Computed values

Ac1 P1 Se1 (space group I4mm) by r2SCAN+rVV10 => mean Bader charge (Ac) 1.94 e, mean Bader charge (P) -0.63 e, mean Bader charge (Se) -1.31 e
Cu1 Ga4 Mg5 (space group P4/mmm) by r2SCAN => mean Bader charge (Mg) 1.54 e, mean Bader charge (Cu) -1.71 e, mean Bader charge (Ga) -1.50 e
BaCaNi3Ge2 (space group Pmma) by r2SCAN => mean Bader charge (Ba) 1.15 e, mean Bader charge (Ca) 1.33 e, mean Bader charge (Ni) -0.39 e, mean Bader charge (Ge) -0.66 e
B1 Ni1 O3 (space group R3̄c) by r2SCAN+U => mean Bader charge (Ni) 1.52 e, mean Bader charge (B) 2.42 e, mean Bader charge (O) -1.31 e